Relaxed structures from a DFT study of Ge at the coincidence interface of Mo(110) with TiN(001)

They can include metastable forms and reference structures, such as a clean host or a free molecule. Learned potentials proposed many of the starting structures, and made any amorphous part.

A slab (GeMo70N40Ti40), relaxed in r2SCAN with the first 32 atoms held:
151
Lattice="8.1857 0 0 1.819 10.29 0 0 0 33.25" pbc="T T F"
N 4.089 0.005 12.863
N 6.086 2.062 12.922
N 3.911 8.238 12.922
N 8.182 0.005 13.041
Ti 6.168 0.064 13.035
Ti 4.034 2.011 12.991
Ti 6.02 4.098 13.034
Ti 3.977 6.202 13.034
Ti 5.963 8.289 12.991
Ti 3.829 10.236 13.035
N 2.019 2.01 13.082
Ti 8.172 2.113 13.133
N 4.009 4.092 13.115
N 8.086 4.113 13.121
Ti 1.993 4.152 13.093
Ti 8.005 6.148 13.093
N 1.911 6.187 13.121
N 5.988 6.208 13.115
Ti 1.825 8.187 13.133
N 7.979 8.29 13.082
Mo 4.084 3.924 15.32
Mo 5.913 6.376 15.32
Mo 2.296 1.404 15.428
Mo 7.701 8.896 15.428
Mo 7.676 1.217 15.636
Mo 5.024 1.285 15.592
Mo 6.889 3.854 15.612
Mo 3.108 6.446 15.612
Mo 4.973 9.015 15.592
Mo 2.321 9.083 15.636
Mo 1.295 3.851 15.683
Mo 8.702 6.449 15.683
N 2.042 0.005 6.498
N 6.136 0.005 6.498
N 4.044 2.067 6.505
N 8.138 2.067 6.509
N 1.952 4.123 6.532
N 6.045 4.124 6.524
N 3.952 6.176 6.524
N 8.045 6.177 6.532
N 1.859 8.233 6.509
N 5.954 8.234 6.505
Ti 4.089 0.005 6.669
Ti 8.182 0.005 6.69
Ti 1.997 2.068 6.703
Ti 6.091 2.07 6.685
Ti 3.998 4.125 6.713
Ti 8.091 4.125 6.714
Ti 1.906 6.175 6.714
Ti 5.999 6.176 6.712
Ti 3.906 8.231 6.685
Ti 8 8.232 6.703
Ti 2.038 0.005 8.713
N 4.089 0.005 8.676
Ti 6.14 0.006 8.713
N 8.182 0.005 8.716
N 1.997 2.065 8.735
Ti 4.042 2.066 8.722
N 6.092 2.065 8.7
Ti 8.14 2.064 8.722
Ti 1.952 4.121 8.746
Ti 6.044 4.125 8.739
N 8.092 4.122 8.747
N 1.906 6.178 8.747
Ti 3.953 6.175 8.739
Ti 8.045 6.18 8.746
Ti 1.857 8.236 8.722
N 3.905 8.235 8.7
Ti 5.956 8.235 8.722
N 8.001 8.236 8.735
N 3.998 4.122 8.751
N 6 6.178 8.751
Ti 4.089 0.005 10.831
Ti 6.102 2.06 10.843
Ti 3.895 8.24 10.843
N 2.038 0.005 10.872
N 6.14 0.005 10.871
Ti 8.182 0.005 10.861
Ti 1.989 2.057 10.879
N 4.042 2.064 10.872
N 8.141 2.062 10.905
N 1.951 4.12 10.932
Ti 3.994 4.117 10.907
N 6.047 4.125 10.903
Ti 8.098 4.114 10.885
Ti 1.899 6.187 10.885
N 3.951 6.176 10.903
Ti 6.003 6.183 10.909
N 8.047 6.18 10.932
N 1.856 8.238 10.904
N 5.956 8.236 10.872
Ti 8.008 8.243 10.879
Mo 4.09 0.005 17.674
Mo 3.178 2.605 17.725
Mo 5.882 2.582 17.715
Mo 4.998 5.151 17.709
Mo 4.116 7.718 17.712
Mo 6.821 7.697 17.73
Mo 1.367 0.046 17.778
Mo 0.462 2.553 17.788
Mo 2.301 5.144 17.77
Mo 7.696 5.159 17.77
Mo 9.539 7.747 17.788
Mo 8.632 10.254 17.774
Mo 2.293 1.288 19.97
Mo 5.001 1.297 19.961
Mo 7.713 1.294 19.983
Mo 1.355 3.863 19.977
Mo 4.095 3.866 19.974
Mo 6.817 3.872 19.967
Mo 3.183 6.437 19.977
Mo 5.899 6.443 19.973
Mo 8.646 6.439 19.987
Mo 2.289 9.007 19.983
Mo 5.003 9.007 19.975
Mo 7.71 9.012 19.972
Mo 1.357 0.005 22.2
Mo 6.824 0.005 22.198
Mo 0.463 2.581 22.2
Mo 3.178 2.584 22.193
Mo 5.903 2.576 22.192
Mo 7.721 5.15 22.21
Mo 2.286 5.167 22.219
Mo 5.004 5.159 22.207
Mo 4.097 7.726 22.219
Mo 6.823 7.72 22.201
Mo 9.538 7.729 22.218
Mo 5.901 10.283 22.202
Mo 2.298 1.276 24.449
Mo 5.016 1.317 24.395
Mo 7.727 1.293 24.423
Mo 1.36 3.872 24.449
Mo 4.091 3.873 24.441
Mo 6.822 3.861 24.442
Mo 8.638 6.44 24.437
Mo 2.297 8.999 24.447
Mo 4.992 8.993 24.428
Mo 7.708 9.033 24.447
Mo 3.178 6.45 24.472
Mo 5.89 6.455 24.453
Mo 1.365 0.105 26.511
Mo 3.162 2.604 26.532
Mo 2.23 5.108 26.54
Mo 4.992 5.074 26.523
Mo 8.702 10.278 26.54
Mo 8.63 2.543 26.554
Mo 5.885 2.56 26.568
Mo 7.679 5.147 26.582
Mo 6.975 7.712 26.553
Mo 9.44 7.755 26.567
Ge 4.136 0.049 26.67

A slab (GeMo70N40Ti40), relaxed in r2SCAN with the first 32 atoms held:
151
Lattice="8.1857 0 0 1.819 10.29 0 0 0 33.25" pbc="T T F"
N 4.089 0.005 12.863
N 6.086 2.062 12.922
N 3.911 8.238 12.922
N 8.182 0.005 13.041
Ti 6.168 0.064 13.035
Ti 4.034 2.011 12.991
Ti 6.02 4.098 13.034
Ti 3.977 6.202 13.034
Ti 5.963 8.289 12.991
Ti 3.829 10.236 13.035
N 2.019 2.01 13.082
Ti 8.172 2.113 13.133
N 4.009 4.092 13.115
N 8.086 4.113 13.121
Ti 1.993 4.152 13.093
Ti 8.005 6.148 13.093
N 1.911 6.187 13.121
N 5.988 6.208 13.115
Ti 1.825 8.187 13.133
N 7.979 8.29 13.082
Mo 4.084 3.924 15.32
Mo 5.913 6.376 15.32
Mo 2.296 1.404 15.428
Mo 7.701 8.896 15.428
Mo 7.676 1.217 15.636
Mo 5.024 1.285 15.592
Mo 6.889 3.854 15.612
Mo 3.108 6.446 15.612
Mo 4.973 9.015 15.592
Mo 2.321 9.083 15.636
Mo 1.295 3.851 15.683
Mo 8.702 6.449 15.683
N 2.042 0.005 6.499
N 6.136 0.005 6.499
N 4.043 2.067 6.505
N 8.138 2.067 6.509
N 1.952 4.123 6.532
N 6.045 4.124 6.524
N 3.952 6.176 6.524
N 8.045 6.177 6.532
N 1.859 8.233 6.509
N 5.954 8.234 6.505
Ti 4.089 0.005 6.669
Ti 8.182 0.005 6.69
Ti 1.997 2.068 6.703
Ti 6.091 2.07 6.685
Ti 3.998 4.125 6.713
Ti 8.091 4.125 6.714
Ti 1.906 6.175 6.714
Ti 5.999 6.176 6.713
Ti 3.906 8.231 6.685
Ti 8 8.232 6.703
Ti 2.038 0.005 8.713
N 4.089 0.005 8.676
Ti 6.14 0.006 8.713
N 8.182 0.005 8.716
N 1.997 2.065 8.735
Ti 4.042 2.066 8.722
N 6.092 2.065 8.701
Ti 8.14 2.064 8.722
Ti 1.952 4.121 8.746
Ti 6.044 4.125 8.739
N 8.092 4.122 8.747
N 1.906 6.178 8.747
Ti 3.953 6.175 8.739
Ti 8.045 6.179 8.746
Ti 1.857 8.236 8.722
N 3.905 8.235 8.701
Ti 5.955 8.234 8.722
N 8.001 8.236 8.735
N 3.998 4.122 8.751
N 6 6.178 8.751
Ti 4.089 0.005 10.83
Ti 6.102 2.06 10.843
Ti 3.895 8.24 10.843
N 2.038 0.005 10.872
N 6.14 0.005 10.872
Ti 8.182 0.005 10.861
Ti 1.989 2.057 10.879
N 4.042 2.064 10.872
N 8.141 2.062 10.905
N 1.95 4.12 10.932
Ti 3.994 4.117 10.908
N 6.046 4.125 10.903
Ti 8.098 4.114 10.885
Ti 1.899 6.187 10.885
N 3.951 6.176 10.903
Ti 6.003 6.183 10.908
N 8.047 6.18 10.932
N 1.856 8.238 10.904
N 5.956 8.236 10.872
Ti 8.008 8.243 10.879
Mo 4.089 0.005 17.675
Mo 3.176 2.601 17.727
Mo 5.879 2.581 17.712
Mo 4.998 5.15 17.711
Mo 4.117 7.719 17.712
Mo 6.821 7.699 17.727
Mo 1.367 0.045 17.778
Mo 0.459 2.552 17.79
Mo 2.302 5.143 17.769
Mo 7.695 5.157 17.769
Mo 9.537 7.748 17.79
Mo 8.63 10.255 17.778
Mo 2.294 1.283 19.976
Mo 4.997 1.296 19.974
Mo 7.709 1.29 19.985
Mo 1.357 3.857 19.979
Mo 4.098 3.863 19.975
Mo 6.818 3.866 19.975
Mo 3.179 6.434 19.976
Mo 5.899 6.438 19.975
Mo 8.64 6.443 19.98
Mo 2.288 9.01 19.985
Mo 5 9.005 19.974
Mo 7.702 9.017 19.976
Mo 1.353 0.008 22.209
Mo 4.089 0.005 22.228
Mo 6.824 0.003 22.209
Mo 0.471 2.574 22.21
Mo 3.177 2.588 22.209
Mo 5.895 2.57 22.199
Mo 7.722 5.14 22.2
Mo 2.274 5.161 22.201
Mo 4.998 5.15 22.197
Mo 4.102 7.731 22.2
Mo 6.82 7.713 22.208
Mo 9.526 7.726 22.211
Mo 5.013 1.34 24.43
Mo 7.697 1.308 24.445
Mo 1.35 3.858 24.446
Mo 4.11 3.867 24.444
Mo 6.836 3.87 24.395
Mo 3.162 6.429 24.397
Mo 5.889 6.434 24.443
Mo 8.647 6.443 24.446
Mo 2.3 8.993 24.445
Mo 4.984 8.96 24.431
Mo 2.29 1.262 24.459
Mo 7.707 9.039 24.46
Mo 1.292 0.094 26.532
Mo 3.111 2.547 26.537
Mo 0.464 2.59 26.531
Mo 6.888 7.749 26.538
Mo 9.53 7.707 26.532
Mo 8.708 10.207 26.533
Ge 4.091 0.005 26.608
Mo 2.311 5.117 26.58
Mo 7.685 5.178 26.579
Mo 5.42 4.024 26.774
Mo 4.58 6.267 26.773

A slab (GeMo70N40Ti40), relaxed in r2SCAN with the first 32 atoms held:
151
Lattice="8.1857 0 0 1.819 10.29 0 0 0 33.25" pbc="T T F"
N 4.089 0.005 12.863
N 6.086 2.062 12.922
N 3.911 8.238 12.922
N 8.182 0.005 13.041
Ti 6.168 0.064 13.035
Ti 4.034 2.011 12.991
Ti 6.02 4.098 13.034
Ti 3.977 6.202 13.034
Ti 5.963 8.289 12.991
Ti 3.829 10.236 13.035
N 2.019 2.01 13.082
Ti 8.172 2.113 13.133
N 4.009 4.092 13.115
N 8.086 4.113 13.121
Ti 1.993 4.152 13.093
Ti 8.005 6.148 13.093
N 1.911 6.187 13.121
N 5.988 6.208 13.115
Ti 1.825 8.187 13.133
N 7.979 8.29 13.082
Mo 4.084 3.924 15.32
Mo 5.913 6.376 15.32
Mo 2.296 1.404 15.428
Mo 7.701 8.896 15.428
Mo 7.676 1.217 15.636
Mo 5.024 1.285 15.592
Mo 6.889 3.854 15.612
Mo 3.108 6.446 15.612
Mo 4.973 9.015 15.592
Mo 2.321 9.083 15.636
Mo 1.295 3.851 15.683
Mo 8.702 6.449 15.683
Ge 5.961 8.211 4.704
N 2.033 0.019 6.542
N 6.145 0.017 6.547
N 4.045 2.066 6.503
N 8.139 2.064 6.518
N 1.953 4.122 6.539
N 6.046 4.121 6.517
N 1.86 8.232 6.491
Ti 4.09 0.039 6.582
Ti 6.003 6.14 6.602
N 3.945 6.162 6.575
N 8.055 6.162 6.58
Ti 3.872 8.228 6.601
Ti 8.034 8.228 6.604
Ti 8.184 0.008 6.692
Ti 1.992 2.067 6.704
Ti 6.098 2.071 6.691
Ti 3.994 4.12 6.716
Ti 8.096 4.122 6.716
Ti 1.906 6.168 6.718
N 5.955 8.232 6.673
N 4.09 0.003 8.653
N 8.182 0.003 8.714
N 1.998 2.062 8.734
Ti 4.045 2.063 8.73
N 6.092 2.062 8.704
Ti 8.139 2.062 8.73
Ti 6.042 4.126 8.747
N 8.091 4.123 8.745
N 1.905 6.178 8.746
Ti 3.962 6.181 8.737
N 5.999 6.18 8.717
Ti 8.035 6.186 8.748
Ti 1.857 8.236 8.745
N 3.908 8.233 8.674
Ti 5.954 8.235 8.688
N 7.998 8.235 8.701
Ti 3.868 10.285 8.713
Ti 7.951 10.289 8.711
Ti 1.954 4.121 8.755
N 3.998 4.124 8.753
Ti 4.089 0.003 10.84
Ti 6.105 2.06 10.838
N 2.04 0.003 10.876
N 6.138 0.003 10.876
Ti 8.182 0.002 10.855
Ti 1.987 2.055 10.876
N 4.042 2.061 10.874
N 8.141 2.062 10.907
N 1.95 4.12 10.933
Ti 3.994 4.117 10.896
N 6.046 4.128 10.901
Ti 8.097 4.116 10.878
Ti 1.901 6.187 10.873
N 3.953 6.176 10.907
Ti 6.003 6.188 10.938
N 8.044 6.182 10.937
N 1.856 8.238 10.906
Ti 3.889 8.242 10.851
N 5.956 8.237 10.856
Ti 8.011 8.243 10.901
Mo 4.089 0.006 17.676
Mo 3.177 2.601 17.726
Mo 5.88 2.581 17.711
Mo 4.999 5.151 17.71
Mo 4.118 7.722 17.712
Mo 6.821 7.702 17.727
Mo 1.367 0.046 17.778
Mo 0.46 2.553 17.788
Mo 2.303 5.145 17.767
Mo 7.694 5.159 17.767
Mo 9.538 7.751 17.788
Mo 8.63 10.256 17.778
Mo 2.295 1.283 19.977
Mo 4.995 1.296 19.978
Mo 7.707 1.292 19.986
Mo 1.358 3.859 19.975
Mo 4.102 3.862 19.971
Mo 6.817 3.867 19.973
Mo 3.181 6.438 19.972
Mo 5.896 6.443 19.971
Mo 8.64 6.446 19.975
Mo 2.29 9.013 19.986
Mo 5.003 9.008 19.978
Mo 7.703 9.021 19.977
Mo 1.355 0.013 22.209
Mo 4.09 0.008 22.25
Mo 6.823 0.003 22.209
Mo 0.462 2.58 22.199
Mo 3.175 2.587 22.21
Mo 5.884 2.559 22.21
Mo 7.72 5.142 22.184
Mo 2.279 5.165 22.184
Mo 4.999 5.153 22.195
Mo 4.114 7.747 22.211
Mo 6.823 7.719 22.21
Mo 9.536 7.726 22.198
Mo 2.283 1.275 24.448
Mo 7.693 1.317 24.428
Mo 1.34 3.87 24.418
Mo 4.106 3.859 24.436
Mo 6.825 3.879 24.383
Mo 3.173 6.428 24.383
Mo 5.892 6.448 24.437
Mo 8.658 6.438 24.418
Mo 2.305 8.99 24.428
Mo 7.715 9.032 24.448
Mo 4.992 1.316 24.473
Mo 5.006 8.991 24.473
Mo 3.043 2.582 26.51
Mo 8.61 2.618 26.516
Mo 1.388 7.691 26.516
Mo 6.954 7.728 26.509
Mo 1.166 0.113 26.578
Mo 2.333 5.093 26.56
Mo 7.665 5.215 26.56
Mo 8.832 10.194 26.578
Mo 5.408 4.022 26.75
Mo 4.588 6.29 26.749
